Computed values

revTPSS predicts that Ir1 La2 [Pnma, #62] has an E_form of -0.42 eV per atom.
r2SCAN+rVV10 gives K2 Pt1 Sb2 [Cmcm, #63] an E_form of -0.55 eV per atom.
DFT (PBEsol) gives Zr [P63/mmc] an E_form of 0.05 eV per atom.
r2SCAN+rVV10 predicts that GdCu8Cd3GaGe3Te4Se12 [Cm] has an E_form of -0.45 eV per atom.
LAK predicts that P4 Si3 [Pmn21, #31] has an E_form of -0.13 eV per atom.
revTPSS predicts that Ba1 Ge2 Ni1 Pd1 [I-4m2, #119] has an E_form of -0.54 eV per atom.
DFT (r2SCAN) predicts that copper(I) selenide (Cu2Se) [P4212, #90] has an E_form of -0.12 eV per atom. Experimentally, Cu2Se (phase not stated) has a formation enthalpy of -59.4 kJ/mol (298 K).
DFT (PBEsol) gives lead metaniobate (PbNb2O6) [R3m, #160] an E_form of -2.38 eV per atom.
hybrid DFT (HSE06) gives Ca3 O1 Sn1 [P63/mmc, #194] an E_form of -1.66 eV per atom.
DFT (r2SCAN) predicts that LaB2C2 [P4/mbm] has an E_form of -0.53 eV per atom.
r2SCAN+rVV10 predicts that Mg8 Sb16 Sn7 Tc1 [P-4, #81] has an E_form of -0.12 eV per atom.
DFT (r2SCAN) predicts that Ti3WN6 [Ia-3] has an E_form of -1.23 eV per atom.
r2SCANh predicts that KCu15Zn8Si8Te16S16 [P1] (no spin) has an E_form of -0.47 eV per atom.
DFT (r2SCAN) predicts that PtIn [C2/m] has an E_form of -0.57 eV per atom.
DFT (r2SCAN) gives Au1 C1 K1 [Cmcm, #63] an E_form of -0.21 eV per atom.
DFT (r2SCAN) predicts that Ca2 Cr1 N3 [C2/c, #15] has an E_form of -1.12 eV per atom.
DFT (r2SCAN) predicts that In1 Pd1 Sn1 [P42/mmc, #131] has an E_form of -0.43 eV per atom.
HSEsol predicts that SrCu16Be7SnSi7Te32 [P-42m] has an E_form of -0.28 eV per atom.
DFT (PBEsol) predicts that LiTcP [P4/nmm] has an E_form of -0.56 eV per atom.
r2SCAN+rVV10 gives As3 In2 La1 Sr1 [P63mc, #186] an E_form of -1.06 eV per atom.
DFT (r2SCAN) gives Ac1 Sb2 [P4/nmm, #129] (spin-unpolarized) an E_form of -0.83 eV per atom.
r2SCAN+rVV10 predicts that Br5 In1 Sn1 Sr1 [P21/c, #14] has an E_form of -1.41 eV per atom.
r2SCAN+rVV10 predicts that ordered In0.9375Ga0.0625N [P-42m, #111] has an E_form of -0.16 eV per atom.
DFT (r2SCAN) gives Au1 C4 Pt2 Ti5 [P-3m1, #164] an E_form of -0.84 eV per atom.
DFT (r2SCAN) gives Au1 C2 Nb2 S1 Ta1 [P-6m2, #187] an E_form of -0.70 eV per atom.
DFT (r2SCAN) gives Ce4 La2 O11 [C2/m, #12] an E_form of -3.69 eV per atom.
r2SCAN+rVV10 predicts that RhPd3ZnIn3 [Fd-3m] has an E_form of -0.54 eV per atom.
DFT (r2SCAN) predicts that Zr3Ge2N2 [R-3m] has an E_form of -1.16 eV per atom.
r2SCAN+rVV10 gives CuAuTe3 [P3m1] an E_form of 0.03 eV per atom.
DFT (PBEsol) predicts that Th2Cr2C3 [C2/m] has an E_form of -0.28 eV per atom.
r2SCAN+rVV10 gives LiVMoO6 [P21/m] an E_form of -2.35 eV per atom.
DFT (r2SCAN) predicts that NbSi2 [C222] has an E_form of -0.50 eV per atom. In the lab, NbSi2 (P6222) shows a formation enthalpy of -138 kJ/mol, or -0.477 eV/atom (298 K).